Computed values

rhombohedral B7P3Sb4 (R3m, no. 160) / PET-MAD-S 1.6+D3(BJ) (machine-learned potential) / min. optical phonon freq. at Γ (imag. as negative): 60.23 cm-1
CoGeTe2 (C2/m) / MACE-MPA-0 (machine-learned potential) / min. optical phonon freq. at Γ (imag. as negative): 54.30 cm-1